With GGA-PBEsol, we obtain for ZrGe (space group Cmcm) a lowest q = 0 optical phonon frequency ν_opt (minus sign if imaginary) of 102.6 1/cm.
Calculations on GaSbTeO6 (space group P312, trigonal) with MACE-MPA-0 (machine-learned potential) yield a lowest q = 0 optical phonon frequency ν_opt (minus sign if imaginary) of 41.91 1/cm.
With r2SCAN+D3(BJ), we obtain for Cd2Sc3InO8 (cadmium scandium indium oxide) (space group R-3m, rhombohedral) (-2.4% (0001) biaxial strain) a lowest q = 0 optical phonon frequency ν_opt (minus sign if imaginary) of 102.9 1/cm, an average high-frequency dielectric constant of 4.191, an orientationally averaged refractive index in the long-wavelength limit of 2.047 and a birefringence Δn (ne − no) of 0.049.
With GGA-PBEsol, we obtain for Ca2Ba2Sb2O (space group I4/mmm, tetragonal) a lowest q = 0 optical phonon frequency ν_opt (minus sign if imaginary) of 60.19 1/cm, an average lattice thermal conductivity at 300 K of 2.950 W/m·K, a phonon thermal conductivity κph in the plane normal to c at 300 K of 3.754 W/m·K and a κl,avg (300 K, no isotope scattering) of 2.967 W/m·K.
With GGA-PBEsol, we obtain for AlGa2AsSb2 (space group P3m1, trigonal) a lowest q = 0 optical phonon frequency ν_opt (minus sign if imaginary) of 41.72 1/cm, an average lattice thermal conductivity at 300 K of 17.26 W/m·K, a phonon thermal conductivity κph in the plane normal to c at 300 K of 18.32 W/m·K, a c-axis lattice thermal conductivity at 300 K of 15.14 W/m·K and a κl,avg (300 K, no isotope scattering) of 17.52 W/m·K.
Calculations on Ga2In2Se3Te (space group Cm, monoclinic) (+2% (100) biaxial strain) with HSE06+D3(BJ) yield a lowest q = 0 optical phonon frequency ν_opt (minus sign if imaginary) of 45.47 1/cm.
With GGA-PBEsol, we obtain for MgScPdCu (space group F-43m) a lowest q = 0 optical phonon frequency ν_opt (minus sign if imaginary) of 97.24 1/cm, an electron-phonon mass enhancement parameter λ of 0.379 and an electronic mean free path at T = 300 K of 7.143 nm.
Calculations on WHfVO6 (tungsten hafnium vanadium oxide) (space group P2, monoclinic) with GGA-PBEsol yield a lowest q = 0 optical phonon frequency ν_opt (minus sign if imaginary) of 37.57 1/cm.
With r²SCAN, we obtain for CdY2PbO6 (space group R3) a lowest q = 0 optical phonon frequency ν_opt (minus sign if imaginary) of 103.5 1/cm.
With GGA-PBEsol, we obtain for SrN3F (space group P21/m) a lowest q = 0 optical phonon frequency ν_opt (minus sign if imaginary) of 82.67 1/cm, an average high-frequency dielectric constant of 2.898 and an orientationally averaged refractive index in the long-wavelength limit of 1.702.
Calculations on ScIrCoGa (space group F-43m) with WC yield a lowest q = 0 optical phonon frequency ν_opt (minus sign if imaginary) of 177.2 1/cm.
With HSE06, we obtain for ScRu3C (scandium ruthenium carbide) (space group Pm-3m, cubic) a lowest q = 0 optical phonon frequency ν_opt (minus sign if imaginary) of 167.1 1/cm.
Calculations on Sc6WO12 (scandium tungsten oxide) (space group R-3, rhombohedral) with r²SCAN yield a lowest q = 0 optical phonon frequency ν_opt (minus sign if imaginary) of 135.2 1/cm.
Calculations on IrPd2Zn intermetallic (space group I4/mmm, tetragonal) with GGA-PBEsol yield a lowest q = 0 optical phonon frequency ν_opt (minus sign if imaginary) of 125.8 1/cm, a phonon-limited basal-plane resistivity at 300 K of 29.93 micro-ohm cm, a phonon-limited resistivity along the c axis at 300 K of 76.66 micro-ohm cm, an electron-phonon mass enhancement parameter λ of 0.525 and an electronic mean free path at T = 300 K of 3.788 nm.
Calculations on AlB2-type CrB2 (+0.75% (11-20) biaxial strain) with MACE-MPA-0 (machine-learned potential) yield a lowest q = 0 optical phonon frequency ν_opt (minus sign if imaginary) of 358.3 1/cm.
Calculations on TiPb2SiO6 (space group P4/mmm, tetragonal) with MACE-MPA-0 (machine-learned potential) yield a lowest q = 0 optical phonon frequency ν_opt (minus sign if imaginary) of -314.9 1/cm.
Calculations on Au2SiS3 (space group Cc, monoclinic) with HSE06 yield a lowest q = 0 optical phonon frequency ν_opt (minus sign if imaginary) of 31.73 1/cm.
With rVV10, we obtain for GaBrI2 (space group P-1) (at 8 GPa) a lowest q = 0 optical phonon frequency ν_opt (minus sign if imaginary) of 44.25 1/cm.
With PET-OMAD-S+D3(BJ) (machine-learned potential), we obtain for ZrAs2O6F2 (space group P-3m1, trigonal) (under an applied pressure of 8 GPa) a lowest q = 0 optical phonon frequency ν_opt (minus sign if imaginary) of -30.89 1/cm.
With GGA-PBEsol, we obtain for RbCuTe (space group P63/mmc) a lowest q = 0 optical phonon frequency ν_opt (minus sign if imaginary) of 32.94 1/cm.
Calculations on Be3MgTe4 (beryllium magnesium telluride) (space group P-43m, cubic) with GFN1-xTB (tight binding) yield a lowest q = 0 optical phonon frequency ν_opt (minus sign if imaginary) of 99.08 1/cm.
Calculations on CsNbS2 (space group P-6m2) with MACE-MPA-0+D3(BJ) (machine-learned potential) yield a lowest q = 0 optical phonon frequency ν_opt (minus sign if imaginary) of 69.79 1/cm.
Calculations on Hg3Se2Te (space group C2, monoclinic) with PET-OMat-S+D3(BJ) (machine-learned potential) yield a lowest q = 0 optical phonon frequency ν_opt (minus sign if imaginary) of 26.15 1/cm, an average lattice thermal conductivity at 300 K of 0.505 W/m·K and a κl,avg (300 K, no isotope scattering) of 0.506 W/m·K.
Calculations on FeSi-type AlPt (+0.8% (111) biaxial strain) with CHGNet 0.3.0 (machine-learned potential) yield a lowest q = 0 optical phonon frequency ν_opt (minus sign if imaginary) of 55.03 1/cm.